First-principles data

[PBEsol] B3P2As in I-4m2, neutral B monovacancy (next to 2 As and 2 P), relative to the pure elements, supercell of 30 atoms: formation energy = 3.04 eV